DFT results

r2SCAN+rVV10 predicts that PdZr2Se6 (C2/m) has a formation energy from the elements of -1.0 eV atom⁻¹. r2SCAN with HSE06 band edges predicts that a C(O) center in BiBO3 (P21/c) (Wyckoff 4e, fractional coordinates (0.43, 0.61, 0.33), defect formation energy minimized over allowed chemical potentials) has a defect formation energy with EF halfway between the VBM and CBM of 5.04 eV. HSE06 gives the (Vac(P) + Be(In)) complex in cubic InP (F-43m) a metastable (+2/+1) level relative to the valence band maximum of 0.79 eV, a metastable (+2/+1) level's depth below the conduction band minimum of 0.56 eV, a metastable (+1/0) level relative to the valence band maximum of 0.31 eV and a metastable (+1/0) level's depth below the conduction band minimum of 1.04 eV. r2SCAN gives the (010) surface of clinoenstatite (MgSiO3) (P21/c) (ending in half a plane of O over MgO) an energy of occupied surface states above the valence band maximum of 0.55 eV, an energy of the lowest unoccupied surface state below the CBM of 0.29 eV and a directionally averaged tensile surface stress of 0.9 N/m. r2SCAN+rVV10 with HSE06 band edges gives Mg on Ga's site in wurtzite GaSb (P63mc) a (0/-1) level relative to the valence band maximum of 0.02 eV and a (0/-1) level's depth below the conduction band minimum of 0.72 eV. r2SCAN+rVV10 with HSE06 band edges predicts that an As(Se) center in Sb2Se3 (C2/m) (Wyckoff 4i, x = 0.47, y = 0, z = 0.71, growth conditions giving the defect its lowest formation energy) has a defect formation energy with EF halfway between the VBM and CBM of 0.43 eV. HSE06 predicts that CmSeI (Pmmn) has a calculated electronic band gap of a single layer of 3.25 eV. r2SCAN with HSE06 band edges predicts that Mg on Y's site in Y3Cu3Sb4 (I-43d) has a (0/-1) level relative to the valence band maximum of 0.01 eV and a (0/-1) level's depth below the conduction band minimum of 0.61 eV. r2SCAN gives a (0001)-oriented surface of B6P (R-3m) (terminated by 3 B, with P, 3 B and 3 B beneath, from the bulk band edges) an electron affinity (EA) of 3.9 eV. HSE06 predicts that Y diffusion via vacancies in rhombohedral YOF (-3 charge state) (remark: not checked against measurements) has a migration energy for a single jump over the shortest distance (3.58 Å) of 3.23 eV. HSE06 predicts that In vacancy in YMgInS4 (Imma) (remark: further charges may be stable) has a (+3/+1) level relative to the valence band maximum of 1.03 eV, a (+3/+1) level's depth below the conduction band minimum of 0.69 eV, a (+1/-3) level relative to the valence band maximum of 1.50 eV and a (+1/-3) level's depth below the conduction band minimum of 0.22 eV. r2SCAN with HSE06 band edges predicts that a Zn(Sr) center in Sr-hardystonite (Sr2ZnSi2O7) (at the allowed chemical potentials that minimize its formation energy) has a defect formation energy with EF halfway between the VBM and CBM of 1.36 eV. r2SCAN gives a (11-20)-oriented surface of Y3Mg3RhPtCu (P-6) (terminated by half a layer of Mg, with 2 Mg beneath) a work function Φ of 3.3 eV. r2SCAN+rVV10 with HSE06 band edges predicts that a Cr(Y) center in YAuS2 (R-3m) (at the allowed chemical potentials that minimize its formation energy) has a defect formation energy with EF halfway between the VBM and CBM of 0.50 eV. r2SCAN predicts that Hf(i) diffusion in hexagonal La2O3 (+2 charge state, unpaired electrons: 2) (remark: The lowest form's or the saddle's largest moves, in the smaller cell and then in HSE06, add up to over 0.8 Å, so HSE06's value is less sure) has an Em in the (0 0 1) plane of 1.89 eV. r2SCAN gives the (130) surface of Sc4BiS2 (Cmcm) (ending in Bi over Sc) a displacement of surface bismuth atoms away from the middle of the slab of 0.29 Å.